formula	space group	functional	result
AgAu	Pmma, No. 51	r2SCAN meta-GGA	mean net atomic charge of Ag from Bader analysis 0.22 e; mean net atomic charge of Au from Bader analysis -0.22 e
Ba3Pt2ZrO9	P63/mmc, No. 194	r2SCAN meta-GGA	mean net atomic charge of Ba from Bader analysis 1.62 e; mean net atomic charge of Pt from Bader analysis 1.56 e; mean net atomic charge of Zr from Bader analysis 2.61 e; mean net atomic charge of O from Bader analysis -1.18 e
Sr2Si2Se5	P21/c, No. 14	r²SCAN+rVV10	mean net atomic charge of Sr from Bader analysis 1.54 e; mean net atomic charge of Si from Bader analysis 1.65 e; mean net atomic charge of Se from Bader analysis -1.27 e
K3P6N11	P4132, No. 213	r2SCAN meta-GGA	mean net atomic charge of K from Bader analysis 0.87 e; mean net atomic charge of P from Bader analysis 3.63 e; mean net atomic charge of N from Bader analysis -2.22 e
PbHgNpCl6	P-31c, No. 163	r²SCAN+rVV10	mean net atomic charge of Pb from Bader analysis 1.36 e; mean net atomic charge of Hg from Bader analysis 0.08 e; mean net atomic charge of Np from Bader analysis 2.30 e; mean net atomic charge of Cl from Bader analysis -0.62 e
CsZn2HP2O8	Cmce, No. 64	r2SCAN meta-GGA	mean net atomic charge of Cs from Bader analysis 0.93 e; mean net atomic charge of Zn from Bader analysis 1.41 e; mean net atomic charge of H from Bader analysis 0.66 e; mean net atomic charge of P from Bader analysis 3.87 e; mean net atomic charge of O from Bader analysis -1.52 e
ZrAgSn2	P4/nmm, No. 129	r2SCAN meta-GGA	mean net atomic charge of Zr from Bader analysis 1.34 e; mean net atomic charge of Ag from Bader analysis -0.36 e; mean net atomic charge of Sn from Bader analysis -0.49 e
KPb2YBr8	P2/m	r²SCAN+rVV10	mean net atomic charge of K from Bader analysis 0.84 e; mean net atomic charge of Pb from Bader analysis 1.24 e; mean net atomic charge of Y from Bader analysis 2.10 e; mean net atomic charge of Br from Bader analysis -0.68 e
NiSnS	P213, No. 198	r2SCAN meta-GGA	mean net atomic charge of Ni from Bader analysis 0.04 e; mean net atomic charge of Sn from Bader analysis 0.82 e; mean net atomic charge of S from Bader analysis -0.86 e
In7Al	Fm-3m	r2SCAN meta-GGA	mean net atomic charge of In from Bader analysis -0.02 e; mean net atomic charge of Al from Bader analysis 0.12 e
Ba2Mg3GaSn4	P-4m2, No. 115	r2SCAN meta-GGA	mean net atomic charge of Ba from Bader analysis 1.25 e; mean net atomic charge of Mg from Bader analysis 1.44 e; mean net atomic charge of Ga from Bader analysis -0.18 e; mean net atomic charge of Sn from Bader analysis -1.66 e
Y2Ni3IrGa4	P-4m2, No. 115	r2SCAN meta-GGA	mean net atomic charge of Y from Bader analysis 1.77 e; mean net atomic charge of Ni from Bader analysis -0.68 e; mean net atomic charge of Ir from Bader analysis -1.32 e; mean net atomic charge of Ga from Bader analysis -0.05 e
Tl3Hg2USe6	C2/m	r²SCAN+rVV10	mean net atomic charge of Tl from Bader analysis 0.57 e; mean net atomic charge of Hg from Bader analysis 0.44 e; mean net atomic charge of U from Bader analysis 1.98 e; mean net atomic charge of Se from Bader analysis -0.76 e
Rh5CuAl6	Immm, No. 71	r2SCAN meta-GGA	mean net atomic charge of Rh from Bader analysis -2.25 e; mean net atomic charge of Cu from Bader analysis -0.88 e; mean net atomic charge of Al from Bader analysis 2.02 e
HoHSe	P-6m2	r2SCAN meta-GGA	mean net atomic charge of Ho from Bader analysis 1.85 e; mean net atomic charge of H from Bader analysis -0.62 e; mean net atomic charge of Se from Bader analysis -1.23 e
Ra2ScIrO6	Fm-3m, No. 225	r2SCAN meta-GGA	mean net atomic charge of Ra from Bader analysis 1.62 e; mean net atomic charge of Sc from Bader analysis 2.07 e; mean net atomic charge of Ir from Bader analysis 1.98 e; mean net atomic charge of O from Bader analysis -1.22 e